tetragonal lead(II) titanate, $\mathrm{K_{i}}$ defect by DD-RSH-CAM -> distance between K and its nearest neighbor O in the +1 charge state 2.41 Å, distance between K and its nearest neighbor O in the 0 charge state 2.42 Å